Crystal; Space group; System; Method; Remark; Result
amorphous In-Ga-Zn-O (In:Ga:Zn = 4:2:3); -; "O atom (bonded to 1 In, 1 Ga and 1 Zn; 3.96 Å from the defect) at an O vacancy (charge 0; the missing O was bonded to 1 In, 1 Ga and 1 Zn; nearest metals Ga at 1.5 Å, Zn at 1.6 Å, In at 2.1 Å, In at 3.2 Å and In at 3.4 Å)"; LAK on r²SCAN geometries; "such values missed their lab check; a learned potential made the glass"; oxygen-17 quadrupolar coupling C_Q 5.21 MHz
clean RuAl(110) surface; -; O atom (bonded to C) of intact adsorbed CO, areal coverage of 1.00 per square nanometer; RPBE ΔSCF on r²SCAN+rVV10 geometries; not checked against measurements; ΔBE(O 1s) vs. O bonded to C in CO(g) (adsorbate-free surface work function Φ added) -6.23 eV
In–O bond cleavage in InF2(H2O)-OIn(OH)2(H2O) (a cluster model of In2O3) by OH⁻ in aqueous solution; -; hydrolysis reaction, 3 additional explicit waters, etchant concentration 1 mol/L; ωB97M-V/SMD//B3LYP-D4; "this method missed its lab check; the change with temperature is unreliable; the metal has fewer neighbors than in many solids, so may react far more easily than its film; the metal may hold too few waters; ωB97M-V's barriers on metals are below measured ones; forms with a further bridge, which can be much lower, were left out"; "free energy of activation ΔG_act (80 °C, max. rise from reactants or any prior minimum) 44.9 kJ/mol; log10 k (Eyring, per bond, k in s⁻¹, 80 °C, 1 M etchant) 6.2"
H-loss channel forming CH3CHI⁻ in DEA to gaseous C2H5I; -; parent molecule: iodoethane; r²SCAN-D4//ωB97X-D3(BJ); not checked against measurements; thermochemical reaction threshold ΔE(0 K) 3.20 eV
reaction 5 Al(CH3CH(CH2)CH3)3(g) + TiCpCl3(g) → Al3Ti(s) + AlCp(g) + AlCl3(g) + 15 CH3C(CH2)CH3(g) + 15/2 H2(g); -; -; rev-vdW-DF2; this method missed its lab check, putting depositions too far uphill; "electronic contribution to the reaction energy 11.35 eV; Gibbs free energy change at 200 °C for gaseous reactants and products each at 1 bar -3.80 eV; Gibbs free energy change at 300 °C for gaseous reactants and products each at 1 bar -6.48 eV; Gibbs free energy change at 400 °C for gaseous reactants and products each at 1 bar -9.18 eV"
hydrolytic Si–O cleavage facilitated by aqueous F⁻ in a Si(OH)2F-OSiH3 cluster representing SiO2; -; explicit solvation by 3 further H2O, 1 mol dm⁻³ etchant, by an associative mechanism; ωB97M-V/SMD//B3LYP-D4; this method missed its lab check; "electronic part (gas phase) of the Gibbs activation barrier at 25 °C -28.4 kJ/mol; solvation part of ΔG_act (continuum model, T = 25 °C) 6.0 kJ/mol; vibrational zero-point term in the activation Gibbs energy at T = 25 °C 4.2 kJ/mol; thermal enthalpy component of the free energy barrier at 25 °C -2.9 kJ/mol; −TΔS‡ at 25 °C 60.3 kJ/mol"
isolated neutral He–Te atom pair; -; lowest-energy state found, with respect to the isolated atoms; scalar-relativistic r²SCAN; not checked against measurements; "interaction energy at a separation of 0.35 Å 624.8 eV; interaction energy at a separation of 0.4 Å 445.3 eV; interaction energy at a separation of 0.45 Å 327.7 eV; interaction energy at a separation of 0.5 Å 247.9 eV; interaction energy at a separation of 0.6 Å 149.8 eV; interaction energy at a separation of 0.7 Å 93.07 eV"
InGaZnO4; P2/m; interstitial F next to interstitial H, with its cations ordered, net spin 2 μB at charge +2 and 1 μB at charge +1; DD-r²SCAN + one-dimensional multiphonon theory with HSE06 coupling; "the same atoms are lower as another defect; from an extrapolated curve; such values missed their lab check badly, and real capture can be far faster"; direct nonradiative multiphonon hole capture cross section at T = 300 K, initial charge state +1 3.7e-19 cm²
clean (111) facet of Cu; -; "reaction Hf(NMe2)4 → C8H23HfN4* + H* (by C-H scission; Hf(NMe2)4 = tetrakis(dimethylamido)hafnium) at a full inhibitor layer of 1,3-dimethylimidazol-2-ylidene (bound by IMe → C5H7N2* + ½ H2; 3.4 per nm²), 1.48 nm² supercell, gas pressure 10 Pa"; transition-state theory on rev-vdW-DF2//r²SCAN+rVV10; "not checked against measurements; its electronic state is in doubt; the inhibitors move aside, over an unknown barrier; with estimated vibrations"; "Arrhenius activation energy for reaction from the adsorbed state (250 °C) 1.99 eV; log10 of the rate constant from the adsorbed state in s⁻¹ at 250 °C -9.2; log10 of the reaction probability per surface collision at 250 °C -23.5"
the gas-phase dissociative electron attachment e⁻ + Ir(NH2)2 → Ir(NH2) + NH2⁻; -; -; ωB97M-V//ωB97X-D3(BJ); not checked against measurements; thermochemical reaction threshold ΔE(0 K) 2.92 eV
Fe at the Σ9 (114)[1-10] symmetric tilt grain boundary in bcc Mo; -; one solute atom per 0.84 nm²; r2SCAN meta-GGA; only its sign was checked against measurements; "Rice-Wang embrittlement energy per solute atom, signed negative for embrittlers and positive for cohesion enhancers, solute at its lowest-energy site on either fracture surface -0.06 eV; change in work of separation per unit area (solute at its most stable site on either fracture surface) -0.01 J/m²"
H-covered diamond(111); -; neutral Ge atom on C's site, 0.88 nm² supercell; HSE06-D3(BJ)//r²SCAN+rVV10; its k-points omit Γ, so the gap may be too wide; "calculated gap of the thin slab with its surface states (with Ge in the third atomic layer) 3.32 eV; highest occupied level of the slab (with Ge in the third atomic layer, relative to vacuum) -4.00 eV; lowest unoccupied level of the slab (with Ge in the third atomic layer, relative to vacuum) -0.68 eV; calculated gap of the thin slab with its surface states (with Ge in the fourth atomic layer) 3.38 eV; highest occupied level of the slab (with Ge in the fourth atomic layer, relative to vacuum) -4.04 eV; lowest unoccupied level of the slab (with Ge in the fourth atomic layer, relative to vacuum) -0.66 eV"
single cobalt adatom on a bare GaN(10-10) surface; -; -; r²SCAN+rVV10; "this method missed its lab check on barriers; a lower route may have been missed; functionals disagree on its spin"; adatom migration barrier for hopping in the most favourable direction 0.449 eV
lanthanum-doped HfO2/SiO2 on (001) silicon; -; "Si atom (bonded to 4 Si at 2.35 to 2.36 Å; 7.2 Å into the Si from the Si/SiO2 interface at the channel's lower face) in a stack"; r²SCAN ΔSCF on HSE06 geometries; "atoms' shifts narrowly missed their lab check; one small model of the interface; the frozen core made Si's shifts 12% too large in test molecules"; Si 2p binding energy shift relative to the average inside the Si layer -0.01 eV
gaseous SbFBr2; -; name: dibromofluoroantimony; ωB97X-D3(BJ); -; "Hirshfeld charge on Sb 0.52 e; Hirshfeld charge on F -0.25 e; charge on each bromine atom by Hirshfeld partitioning -0.13 e"
Sc2Ni2Sn; P4/mbm; r²SCAN geometry; r²SCAN+SOC; -; "areal ballistic conductance for transport normal to the (001) plane 0.766 ×10¹⁵ S/m²; areal ballistic conductance for transport normal to the (100) plane 0.432 ×10¹⁵ S/m²; areal ballistic conductance for transport normal to the (110) plane 0.413 ×10¹⁵ S/m²; areal ballistic conductance for transport normal to the (101) plane 0.759 ×10¹⁵ S/m²; areal ballistic conductance for transport normal to the (111) plane 0.737 ×10¹⁵ S/m²"